Computed values

According to r2SCAN on r2SCAN+rVV10 geometries, a surface Mo atom (bonded to 10 Mo, and to N of the adsorbate; 0.1 Å above the adsorbate-free surface's top heavy atom) beside intact adsorbed SiMe3(NMe2) on clean Mo(110) (surface coverage 0.89 nm⁻²) (remark: at best metastable, as a reacted form is lower) has a Bader effective charge of molybdenum in the ground state of 0.16 e and a QTAIM charge of Mo in the presence of the core hole, including the hole's charge of -0.27 e.